Ag2Ga2SSe3 in C2 was studied in HISS, where its calculated band-gap energy equals 2.10 eV.